Computed values

When Mo replacing Al (Mo<sub>Al</sub>) in corundum (Al<sub>2</sub>O<sub>3</sub>) (charge +2, spin 1/2, about C1 symmetry, nucleus: O with 3 Al at 1.89 to 2.06 Å and 1 Mo at 1.90 Å, 1.9 Å from the atom with the most spin) is calculated with HSE06, the isotropic ¹⁷O hyperfine constant A<sub>iso</sub> is -1.85 MHz, the A<sub>dip</sub>(¹⁷O) (A∥ = A<sub>iso</sub> + 2A_dip) is -10.6 MHz, the ¹⁷O quadrupole coupling constant is -2.01 MHz, the EFG asymmetry parameter η is 0.77, the Voronoi spin population of the atom is 0.059 electrons and the l = 1 component of the spin population in the atom's PAW sphere is 0.029 electrons.

When Os replacing Zr (Os<sub>Zr</sub>) in monoclinic ZrO<sub>2</sub> (charge +3, spin 1/2, about C1 symmetry, nucleus: O with 1 Os at 2.11 Å, 3 Zr at 2.22 to 2.35 Å and 2 O at 2.34 to 2.39 Å, 2.11 Å from the atom with the most spin) is calculated with PBEsol on HSE06 geometries, the isotropic ¹⁷O hyperfine constant A<sub>iso</sub> is 0.81 MHz, the A<sub>dip</sub>(¹⁷O) (A∥ = A<sub>iso</sub> + 2A_dip) is 1.93 MHz, the ¹⁷O quadrupole coupling constant is -5.66 MHz and the Voronoi spin population of the atom is 0.004 electrons.